With DFT (r2SCAN), we obtain for migration of the palladium interstitial in bromellite (BeO) (path: the lowest for long-range travel within one plane, charge 0) (remark: it may have changed its form; not checked against measurements) a hopping barrier for (001) biaxial strain of +2% of 0.763 eV.